According to r²SCAN molecular dynamics, one impact of a neutral 25 eV Ar atom on Si(111), with one OH on each top Si atom (incident along the normal, aimed at a point 0.1 Å from the highest Si atom, on a line that passes 0.70 Å from H 2.1 Å above the top and 0.18 Å from O 1.7 Å above the top, slab at 0 K, depths below the host's highest atom, negative above it) (remark: one trajectory, not a mean) has an instantaneous penetration depth of the projectile at 1.2 fs of -5.02 Å, an instantaneous penetration depth of the projectile at 7.1 fs of -4.37 Å, an instantaneous penetration depth of the projectile at 13 fs of -3.72 Å, an instantaneous penetration depth of the projectile at 20.3 fs of -3.05 Å, an instantaneous penetration depth of the projectile at 21.4 fs of -2.97 Å and an instantaneous penetration depth of the projectile at 44.6 fs of -2.59 Å.

According to r²SCAN molecular dynamics, one impact of a neutral 25 eV Ar atom on initially bare monoclinic HfO2(-111), after adding 10.7 HF per nm² (incident along the normal, aimed at a point 0.1 Å from the highest Hf atom, on a line that passes 1.08 Å from F 1.5 Å above the top and 1.79 Å from F 0.9 Å above the top, slab at 0 K, depths below the host's highest atom, negative above it) (remark: one trajectory, not a mean) has an instantaneous penetration depth of the projectile at 44 fs of -1.83 Å, an instantaneous penetration depth of the projectile at 57.5 fs of -2.37 Å, an instantaneous penetration depth of the projectile at 71 fs of -2.92 Å and an instantaneous penetration depth of the projectile at 83.6 fs of -3.43 Å.